Simulation summary

trigonal Ni2AgS3 (P-3m1, no. 164) | r2SCAN meta-GGA | bulk modulus B0: 73 GPa
triclinic C20H40N4P2 (P-1, no. 2) | r²SCAN+rVV10 | bulk modulus B0: 11 GPa
monoclinic AuAsTe4 (C2/m, no. 12) | r²SCAN+rVV10 | bulk modulus B0: 66 GPa
monoclinic V4Sc2O9 (P2/c, no. 13) | r²SCAN+U | bulk modulus B0: 207 GPa